DFT results

At the SCAN level, orthorhombic VOCl (Pmmn, orthorhombic) shows a formation energy of -2.27 eV per atom. When it is measured, the formation enthalpy is -607 kJ/mol (298.15 K).